[r2SCAN meta-GGA] amorphous In-Ga-O with In:Ga = 3:1, O atom (bonded to 1 In and 2 Ga; 2.55 Å from the defect) at an O vacancy holding one H (charge +1; as H on metal; the missing O was bonded to 2 In and 2 Ga; nearest metals Ga at 1.9 Å, In at 2.3 Å, Ga at 2.4 Å, In at 2.5 Å and Ga at 3.4 Å) (remark: not checked against measurements; a learned potential made the glass; the structure isn't a minimum in HSE06; includes a lasting rearrangement of the glass; without the cell's charged background, about 0.2 eV higher per unit of positive charge; with the core hole its sign may differ): O 1s binding energy shift in the initial-state approximation, relative to the O mean in the pristine film = 0.49 eV, O 1s binding energy shift in the initial-state approximation, relative to the same atom without the defect = 0.34 eV
[LAK ΔSCF on r2SCAN geometries] amorphous In-Ga-Zn oxide (In:Ga:Zn = 1:4:1), hydroxyl's O at interstitial H (charge -1; with two electrons trapped on metals) (remark: a learned potential made the glass; without the cell's charged background, about 0.2 eV higher per unit of positive charge; some sites may ionize in a larger cell; some sites aren't minima in HSE06; most sites include a lasting rearrangement of the glass; most sites are probably less stable than at charge +1): average O 1s binding energy shift of 34 sites with respect to the O average in the defect-free film = 1.09 eV, minimum ΔE_B(O 1s) over 34 sites, referenced to the mean for O in the defect-free film = -0.23 eV, O 1s core-level binding energy shift relative to the O average in the defect-free film (maximum over 34 sites) = 1.95 eV, site-averaged O 1s CLS in 2-fold gallium coordination (7 sites, site BE minus mean O BE in the defect-free film) = 1.34 eV, average O 1s BE shift for the 7 sites with 1 In and 1 Ga nearest neighbors (vs. the O mean in the defect-free film) = 1.00 eV, average O 1s BE shift for the 4 sites with 1 In and 2 Ga nearest neighbors (vs. the O mean in the defect-free film) = 1.24 eV
[harmonic transition-state theory on optB88-vdW//rev-vdW-DF2] the reaction cyclo[CH(SiI3)CHCHCHCH]* → cyclo[CH(SiI2)CHCHCHCH]* + I* on Ni/Si-terminated NiSi(010) (axes b < a < c) (remark: the same calculation in rev-vdW-DF2 missed its lab check on barriers): log10(k_f/s⁻¹) at 200 °C = 8.8, log10(k_f/s⁻¹) at 300 °C = 9.5, log10(k_f/s⁻¹) at 400 °C = 10.0, reactive sticking coefficient at 300 °C (log10) = 0.0
[r2SCAN molecular dynamics] α-cristobalite SiO2(101), single-silanol coverage 4.9 OH/nm², one impact of a neutral 50 eV Ar atom, incident along the normal, on a line that passes 0.60 Å from H 0.1 Å above the top and 1.31 Å from O 0.3 Å below the top, slab at 0 K, depths below the host's highest atom, negative above it (remark: the slab is thin for this impact; one trajectory, not a mean): projectile depth after 28.9 fs = 0.87 Å, projectile depth after 34.8 fs = 1.48 Å, projectile depth after 53.6 fs = 3.22 Å, projectile depth after 74.9 fs = 4.85 Å, projectile depth after 167.1 fs = 4.31 Å, projectile depth after 272 fs = 3.75 Å